We ran r2SCAN+U on MgCoF5 [Immm] and found that its Bader volume averaged over Mg sites is 5.2 Å3, its Bader volume averaged over Co sites is 6.9 Å3 and its Bader volume averaged over F sites is 15.1 Å3. We ran r2SCAN+rVV10 on Tl2CdSnCl6 [R-3, rhombohedral] and found that its effective mass of electrons is 0.46 m₀. When AgAlSnS4 [Imma, orthorhombic] is calculated with r2SCAN, the Pugh ratio (K/G) is 2.61, the longitudinal sound velocity is 5.21 km s⁻¹, the shear sound velocity is 2.62 km s⁻¹, the mean sound velocity vm is 2.94 km s⁻¹, the Debye temperature (ΘD) is 319 K and the κL,min is 0.77 W/(m·K). We ran r2SCAN+rVV10 on K3LiNp2Te6 [C2/m] and found that its formation energy from the elements is -1.2 eV per atom.